Computed values

Ge DB with Ge_2O backbonding near the GeO2/Ge(001) interface, 0.9 Å into the Ge from interface 1, total charge -1, reaction: Ge-H → bare Ge + H in a nearby bond by HSE06 + transition-state theory with a kT/h prefactor (remark: one path at one site in one model; more than one step, with one saddle converged; a carrier stays in the bands, so the reacting atoms have another charge; not checked against measurements) → log10 of the zero-point-corrected forward rate per second (at 125 °C) -11.5, log10 of the zero-point-corrected forward rate per second (at 400 °C) -1.3, log10 of the zero-point-corrected reverse rate per second (at 125 °C) 5.1, log10 of the zero-point-corrected reverse rate per second (at 400 °C) 8.5
Si dangling bond (three O back bonds) near the interface of SiO2 with the polar faces of 4H-SiC, 4.6 Å into the amorphous SiO2 from interface 1, the Si face, (0001), of 4H-SiC against SiO2, total charge 0, reaction: Si• + H2S → Si-SH + H by RPBE + transition-state theory with a kT/h prefactor (remark: one path at one site in one model; no saddle lies above both ends; not checked against measurements) → log10 of the zero-point-corrected forward rate per second (at 125 °C) 9.5, log10 of the zero-point-corrected forward rate per second (at 400 °C) 11.1
SiO2 on Si0.5Ge0.5(001) coherently strained to Si, Si dangling bond (backed by two Si and one Ge, a centre of the Pb family) near the interface, 0.9 Å into the Si0.5Ge0.5 from interface 1, total charge 0, reaction: Si-H → bare Si + H in a nearby bond by HSE06 + transition-state theory with a kT/h prefactor (remark: one path at one site in one model; more than one step, with one saddle converged; this method missed its lab check) → log10 of the zero-point-corrected forward rate per second (at 125 °C) -18.8, log10 of the zero-point-corrected forward rate per second (at 400 °C) -5.6
a Ga dangling bond (backed by two As and one O) near the interface of Al2O3 on cation-terminated In0.5Ga0.5As(001), 0.5 Å into the In0.5Ga0.5As from interface 2, the lower cation-terminated (001) face of In0.5Ga0.5As against Al2O3, total charge 0, reaction: Ga-Cl + H2O → Ga-OH + HCl by r²SCAN+rVV10 + transition-state theory with a kT/h prefactor (remark: one path at one site in one model; not checked against measurements) → log10 of the zero-point-corrected forward rate per second (at 125 °C) -6.1, log10 of the zero-point-corrected forward rate per second (at 400 °C) 1.9
Si-O• centre near the interface of SiO2 on Si(001), model 3, 5.3 Å into the amorphous SiO2 from interface 1, total charge 0, reaction: O-H → bare O + H on a nearby anion by r²SCAN + transition-state theory with a kT/h prefactor (remark: one path at one site in one model; not checked against measurements) → log10 of the zero-point-corrected forward rate per second (at 125 °C) -22.5, log10 of the zero-point-corrected forward rate per second (at 400 °C) -7.8, log10 of the zero-point-corrected reverse rate per second (at 125 °C) 8.4, log10 of the zero-point-corrected reverse rate per second (at 400 °C) 10.5
Ge dangling bond backed by two Si and one Ge near the interface of SiO2 on relaxed Si0.75Ge0.25(001), 1.4 Å into the Si0.75Ge0.25 from interface 1, total charge 0, reaction: Ge• + HF → Ge-F + H by LC-ωPBE + transition-state theory with a kT/h prefactor (remark: one path at one site in one model; the released atom ends up bonded, not free; not checked against measurements) → log10 of the zero-point-corrected forward rate per second (at 125 °C) -9.2, log10 of the zero-point-corrected forward rate per second (at 400 °C) 0.0, log10 of the zero-point-corrected reverse rate per second (at 125 °C) -3.0, log10 of the zero-point-corrected reverse rate per second (at 400 °C) 3.8
N dangling bond (backed by two Si) near the interface of Si3N4 on the polar faces of Al0.25Ga0.75N, 4.8 Å into the amorphous Si3N4 from interface 2, the N face, (000-1), of Al0.25Ga0.75N against Si3N4, total charge 0, reaction: N-H + H′2 → N-H′ + HH′ by HSE06 + transition-state theory with a kT/h prefactor (remark: one path at one site in one model; more than one step, with one saddle converged; HSE06 and r2SCAN have different tops; not checked against measurements) → log10 of the zero-point-corrected forward rate per second (at 125 °C) 1.6, log10 of the zero-point-corrected forward rate per second (at 400 °C) 6.4, log10 of the zero-point-corrected reverse rate per second (at 125 °C) 1.6, log10 of the zero-point-corrected reverse rate per second (at 400 °C) 6.4
dangling bond of N3≡Ga• type near the SiO2 interface with both polar faces of Al0.25Ga0.75N, 0.6 Å into the Al0.25Ga0.75N from interface 1, the metal face, (0001), of Al0.25Ga0.75N against SiO2, total charge 0, reaction: among the atoms of Ga-H + H2O, a step that breaks Ga-H, Ga-O and O-H and forms Al-O, Ga-O and H-H by r²SCAN+rVV10 + transition-state theory with a kT/h prefactor (remark: one path at one site in one model; a more direct path may be much lower; may include a change elsewhere in the stack; not checked against measurements) → log10 of the zero-point-corrected forward rate per second (at 125 °C) -0.5, log10 of the zero-point-corrected forward rate per second (at 400 °C) 5.2, log10 of the zero-point-corrected reverse rate per second (at 125 °C) 10.1, log10 of the zero-point-corrected reverse rate per second (at 400 °C) 11.5